{"formula": "indium gallium aluminum phosphide (In2Ga3AlP6)", "sg": "P3m1, no. 156", "case": "neutral In_{P} defect (site 5 of 6), simulation box of 36 atoms", "xc": "PBEsol", "remark": "doubtful", "total spin moment per cell [μB]": 0.242, "largest local spin magnetic moment μ_spin [μB]": 0.018}
{"formula": "magnesium zinc telluride (MgZnTe2)", "sg": "R3m, no. 160", "case": "Al_{Zn} defect, 1/7 substitution", "xc": "PBEsol", "remark": "doubtful: the moment doesn't fit the electron count, so bands are partly filled on this k-mesh", "total spin moment per cell [μB]": 0.554, "largest local spin magnetic moment μ_spin [μB]": 0.065}
{"formula": "SrHfO3", "sg": "Cmcm", "case": "N substituting for O (site 3 of 3), 8.33% N", "xc": "PBEsol", "total spin moment per cell [μB]": 0.999, "largest local spin magnetic moment μ_spin [μB]": 0.461}
{"formula": "gallium aluminum phosphide (GaAl4P5)", "sg": "Cm, no. 8", "case": "neutral V_{P} defect (site 2 of 5), simulation box of 30 atoms", "xc": "LDA", "remark": "doubtful", "total spin moment per cell [μB]": 0.002, "largest local spin magnetic moment μ_spin [μB]": 0.000}
{"formula": "PbSeO3", "sg": "P21/m", "case": "Au substituting for Pb, 1 in 6", "xc": "vdW-DF", "total spin moment per cell [μB]": 1, "largest local spin magnetic moment μ_spin [μB]": 0.452}
{"formula": "lutetium gallium oxide (LuGaO3)", "sg": "P63cm, no. 185", "case": "Ti_{Lu} defect (site 1 of 2), 1/6 substitution", "xc": "WC", "total spin moment per cell [μB]": 0.925, "largest local spin magnetic moment μ_spin [μB]": 0.792}
{"formula": "WMoS4", "sg": "Pmmn", "case": "Al substituting for Mo, 12.5% Al", "xc": "r2SCAN+D3(BJ)", "total spin moment per cell [μB]": 1.001, "largest local spin magnetic moment μ_spin [μB]": 0.374}
{"formula": "scandium gallium aluminum oxide (Sc2GaAlO6)", "sg": "R3, no. 146", "case": "neutral V_{Sc} defect (site 1 of 2), simulation box of 40 atoms", "xc": "r2SCAN", "total spin moment per cell [μB]": 3, "largest local spin magnetic moment μ_spin [μB]": 0.604}
{"formula": "Sc2InGaO6", "sg": "R3", "case": "Cd substituting for Ga, 1 in 4", "xc": "r2SCAN", "total spin moment per cell [μB]": 1, "largest local spin magnetic moment μ_spin [μB]": 0.120}
{"formula": "K2Sn2O3", "sg": "I213", "case": "neutral K vacancy, 28-atom cell", "xc": "WC", "remark": "doubtful", "total spin moment per cell [μB]": 0.481, "largest local spin magnetic moment μ_spin [μB]": 0.045}
{"formula": "Al3As3GaP", "sg": "R3m, no. 160", "case": "neutral Al_{As} defect (next to 3 Al and 1 Ga), simulation box of 32 atoms", "xc": "rSCAN", "total spin moment per cell [μB]": 0.006, "largest local spin magnetic moment μ_spin [μB]": 0.000}
{"formula": "MnAl2O4 spinel", "sg": "Fd-3m", "case": "neutral Al-on-Mn antisite, 28-atom cell", "xc": "PBE", "remark": "doubtful: the moment doesn't fit the electron count, so bands are partly filled on this k-mesh", "total spin moment per cell [μB]": 5.071, "largest local spin magnetic moment μ_spin [μB]": 4.260}